DFT results

V substituting for Ta in TaSe2 (P63/mmc) (1 in 8) was studied in PBE+D3(BJ), where its electronic DOS in a window of about ±0.4 eV centered on the Fermi energy equals 0.599 states/eV per atom, its near-EF spin polarization equals -0.93 %, its cell spin magnetic moment equals 2.088 μ_B and its maximum local spin moment equals 1.174 μ_B.

Within DFT-PBEsol, a substitutional phosphorus impurity at the oxygen site (P_{O}) in delafossite AgInO2 (R-3m) (substituted fraction x = 1/14) is found to have a substitution energy E_sub of 4.44 eV.

the (11-20) ZrWN2 surface (P-6m2) (7.3-Å-thick slab) was studied in BLYP (remark: doubtful: it includes the strain energy of another functional's geometry), where its specific surface energy equals 0.52 J m-2.

Hf4PtS8Se2 (Cm) was studied in PBE+D3(BJ), where its electron effective mass m* equals 0.90 mₑ.

Within PET-OMat-S (machine-learned potential), ordered Al0.5In0.5N (P2/m) is found to have a formation energy of -0.33 eV atom⁻¹.

Within DFT-PBEsol, a neutral lithium interstitial defect (Li_{i}) in 2H-ZnS (36-site supercell, μ_Zn at the Zn-rich limit) is found to have an energy of formation of 1.11 eV.

Within PBE+D3(BJ), a substitutional arsenic impurity at the tellurium site (As_{Te}) in ordered SnSSe0.5Te0.5 (P3m1) (substituted fraction x = 1/4) is found to have a substitution energy E_sub of 0.57 eV.

Within DFT-PBE, the (1 0 1) NaInTe2 surface (I4/mcm) (8.1-Å-thick slab) (remark: doubtful: it includes the strain energy of another functional's geometry) is found to have a specific surface energy of 0.34 J m-2.

MgNiTe4 (P21/c) was studied in DFT-PBEsol, where its formation energy equals -0.33 eV atom⁻¹.

the (0001) Re3Ni surface (P63/mmc) (4.4-Å-thick slab) was studied in PET-OMat-S (machine-learned potential), where its specific surface energy equals 2.73 J m-2.

Within PET-OMAD-S (machine-learned potential), PtPdTe4 (P21/c) is found to have a K0 of 89 GPa.

The (100) surface of LaScTe (P4/nmm) (4.4 Å film) was studied in DFT-r2SCAN, where its specific surface energy equals 0.93 J m-2.

A substitutional nitrogen impurity at the oxygen site (N_{O}) (site 3 of 4) in ordered Ge0.75Si0.25O2 (P2/m) (12.5% N substitution) was studied in DFT-PBE, where its cell spin magnetic moment equals 1 μ_B.

Within DFT-PBEsol, the (0 1 0) ordered Ga0.6Al0.4As0.4Sb0.6 surface (Cm) (6.3-Å-thick slab) is found to have a specific surface energy of 0.66 J m-2.

the (1 0 0) LaAgAl3 surface (I4mm) (10.9-Å-thick slab) was studied in r2SCAN+SOC (remark: doubtful: it includes the strain energy of another functional's geometry), where its specific surface energy equals 1.22 J m-2.

Within DFT-PBE, NiAgIn4 (I422) is found to have an electronic DOS in a window of about ±0.2 eV centered on the Fermi energy of 0.481 states/eV per atom.

Within DFT (LDA), a neutral carbon vacancy (V_{C}) in Ge2CO2 (I-4m2) (25-atom supercell, referenced to the pure elements) (remark: doubtful: it includes the strain energy of another functional's geometry) is found to have an energy of formation of 1.26 eV.

Within DFT-PBEsol, a neutral silicon vacancy (V_{Si}) (site 8 of 8) in Si4C (Cm) (30-atom supercell) is found to have a mean outward displacement of first-shell atoms from the defect site of -0.469 Å and a maximum host-atom displacement Δr_max of 0.591 Å.

β-MoNi4 was studied in vdW-DF2, where its formation energy equals -0.07 eV atom⁻¹.

Within DFT-PBEsol, TaAlB4 (Pmmm) is found to have an electronic DOS in a window of about ±0.4 eV centered on the Fermi energy of 0.199 states/eV per atom.

the (11-20) ordered In0.5Al0.5P0.5As0.5 surface (P3m1) (4.1-Å-thick slab) was studied in HSE06@PBE, where its EA equals 3.43 eV.

Within r2SCAN+D3(BJ), In2Ga2SSe3 (Cm) is found to have a volume per atom of 26.1 Å³/atom.

The (010) surface of TiGeO4 (Cmmm) (16.3 Å film) was studied in revPBE, where its EA equals 6.38 eV.

Co3Ni2Si10 (C2/m) was studied in MACE-MPA-0 (machine-learned potential), where its formation energy equals -0.46 eV atom⁻¹.